Simulation summary

At the r2SCAN meta-GGA level, PdNiCa (space group #74) shows a mean atoms-in-molecules (AIM) charge on Ca of 1.32 e, a mean atoms-in-molecules (AIM) charge on Ni of -0.42 e and a mean atoms-in-molecules (AIM) charge on Pd of -0.90 e.
At the r2SCAN meta-GGA level, SnCuY (space group #186) shows an interband contribution to ε2 at 0.5 eV of 1.3, an interband contribution to ε2 at 0.75 eV of 3.4, an interband contribution to ε2 at 1 eV of 19, an interband contribution to ε2 at 1.25 eV of 15, an interband contribution to ε2 at 1.5 eV of 16 and an interband contribution to ε2 at 2 eV of 37.
According to r2SCAN meta-GGA, Zn3Cu4MgSr2 (space group #115) has an intraband plasma frequency of 5.31 eV, a vF,rms of 6.66 ×10⁵ m/s, a product of resistivity and mean free path of 12.9 ×10⁻¹⁶ Ω m², a minimum plasma frequency of 4.87 eV, a Drude plasma energy (maximum over directions) of 5.52 eV and a best-axis ρλ of 11.6 ×10⁻¹⁶ Ω m².
According to r2SCAN+U, MnNa3Cl6 (space group #14) has a me* at 14° from c of 10 m_0, an electron eff. mass (14° off the (100) normal) of 38 m_0 and a me*[010] of 39 m_0.
At the r2SCAN meta-GGA level, NpPbCsO6 (space group #74) shows a hole eff. mass (b direction) of 1.8 m_0, an effective hole mass parallel to a of 2.5 m_0 and a hole effective mass along the c axis of 3.9 m_0.
At the r2SCAN meta-GGA level, IrMg3 (space group #62) shows a DOS at the Fermi level of 0.32 per eV per atom.
At the r2SCAN+U level, NbPuO6 (space group #148) shows a main component Vzz of the EFG tensor at Nb of -0.80 ×10²¹ V/m², an electric field gradient asymmetry η at the niobium nucleus of 0.08, an unsigned quadrupole coupling constant (QCC) of Nb of 6.18 MHz, a highest Nb NQR frequency of 1.03 MHz, a main component Vzz of the EFG tensor at O of 5.50 ×10²¹ V/m² and an electric field gradient asymmetry η at the oxygen nucleus of 0.04.
According to r2SCAN+rVV10, NpInTl2S4 (space group #10) has a nearest-neighbour bond length d(In–S) of 2.67 angstrom, a nearest-neighbour bond length d(Np–S) of 2.77 angstrom and a nearest-neighbour bond length d(Tl–S) of 3.16 angstrom.
According to r2SCAN meta-GGA, RuMoNb14 (space group #65) has a CIELAB lightness of 82, a colour parameter a* of 0.00, a b* (CIELAB color) of 3 and a C* of 3.
According to r2SCAN meta-GGA, TbS2 (space group #129) has a distance between nearest sulfur atoms of 2.74 angstrom and a nearest-neighbour bond length d(Tb–S) of 2.84 angstrom.
At the r2SCAN+rVV10 level, CsBiZnTe3 (space group Cmcm) shows a formation enthalpy of -0.69 eV per atom.
According to GW (G0W0 from r2SCAN), AlSrSi5O2N7 (space group #1) has a calculated E_gap of 5.55 eV.
According to r2SCAN meta-GGA, Sr2Ir3AuGa4 (space group P-4m2) has a DOS at the Fermi level of 0.44 per eV per atom.
According to r2SCAN meta-GGA, Na2BeGeSe4 (space group I-4) has an effective mass of conduction electrons within the a–b plane of 2.8 m_0 and an electron m* (∥ c) of 0.87 m_0.
According to r2SCAN+rVV10, BiSnCa2 (space group #123) has a Ca 3d contribution to N(EF) in states per eV per Ca atom of 0.20, a Sn 5s contribution to N(EF) in states per eV per Sn atom of 0.035, a Sn 5p contribution to N(EF) in states per eV per Sn atom of 0.66, a Bi 6s contribution to N(EF) in states per eV per Bi atom of 0.032 and a Bi 6p contribution to N(EF) in states per eV per Bi atom of 0.29.
According to r2SCAN+rVV10, C19H13ClO2 (space group #4) has a Bader volume averaged over C sites of 10.2 Å³, a Bader volume averaged over H sites of 6.2 Å³, a Bader volume averaged over O sites of 16.3 Å³ and a Bader volume averaged over Cl sites of 30.0 Å³.